First-principles data

Formula  Space group  Functional  Spectral position of the reflectivity minimum [nm]  dip reflectance [%]
tetragonal MgZr₄Cu  P4/mmm  r2SCAN  560  55